Calculations on orthorhombic ScPdIn₂ (001) [Cmcm, orthorhombic] (14.5 Å thick layer) with HSE yield a density of states within about 0.2 eV of the Fermi level of 0.318 states/eV per atom.